monoclinic SnGe2O6 [No. 15] / strained cells' stresses (r2SCAN) / longitudinal modulus, as AMSET was given it 145 GPa
orthorhombic Ag2SnSe2S [No. 36] / strained cells' stresses (r2SCAN+rVV10) / longitudinal modulus, as AMSET was given it 62 GPa
cubic PtSnSe [No. 198] / strained cells' stresses (r2SCAN) / longitudinal modulus, as AMSET was given it 198 GPa
Bi3SbO7 [P-1] / strained cells' stresses (r2SCAN) / longitudinal modulus, as AMSET was given it 144 GPa